Task: estimate the HSE06 on r²SCAN geometries result for an O atom (bonded to 2 In and 2 Zn; 3.39 Å from the defect) at an O vacancy (charge 0; the missing O was bonded to 1 In, 1 Ga and 1 Zn; nearest metals Ga at 1.4 Å, Zn at 1.8 Å, In at 2.2 Å, Zn at 3.0 Å and In at 3.5 Å) in low-density amorphous InGaZnO4 (5.24 g/cm³) (remark: such values missed their lab check; a learned potential made the glass; the sign means little, as η is near 1).
Answer: C_Q (e²qQ/h) of ¹⁷O -3.44 MHz